{"compound": "zirconium silicate", "space_group": "I41/amd", "system": "(F_O + P_Si) complex, charge state -1, total spin 1/2, approximate point group C1", "method": "PBEsol on HSE06 geometries", "remark": "this charge is never the stable one", "spin population summed over all F atoms [electrons]": 0.05, "spin population summed over all O atoms [electrons]": 0.23, "spin population summed over all P atoms [electrons]": 0.05, "spin population summed over all Si atoms [electrons]": 0.02, "spin population summed over all Zr atoms [electrons]": 0.65}
{"compound": "Al", "space_group": "Fm-3m", "system": "randomly placed Ag atoms on Al sites, 2.9 per 100 lattice sites", "method": "DFT (PBEsol)", "ρ_calc [g/cm³]": 3.01, "volume dilatation referred to a perfect lattice of as many sites (uncertain by no less than 0.5 percentage points) [%]": -0.1}